Within DFT-r2SCAN, rhombohedral Co3Ga3Ge (space group R3m, #160) is found to have a formation energy of -0.15 eV/atom. cubic Cs3CoF5 (space group P-43m, #215) was studied in DFT-r2SCAN, where its formation energy equals -2.65 eV/atom. tetragonal Sr3CaFe4O12 (space group P4/mmm, #123) was studied in DFT-r2SCAN, where its formation energy equals -2.27 eV/atom. Within DFT-r2SCAN, hexagonal NbCo3B2 (space group P6/mmm, #191) is found to have a formation energy of -0.32 eV/atom. KGa (space group Pnma) was studied in DFT-r2SCAN, where its formation energy equals -0.12 eV/atom. Within r2SCAN+rVV10, orthorhombic KAuBr2 (space group Pnma, #62) is found to have a formation energy of -1.02 eV/atom. Cu2Hg3S2Cl6 (space group P-1) was studied in r2SCAN+rVV10, where its formation energy equals -0.62 eV/atom. Within DFT-r2SCAN, rhombohedral Lu3YN4 (space group R-3m, #166) is found to have a formation energy of -2.03 eV/atom.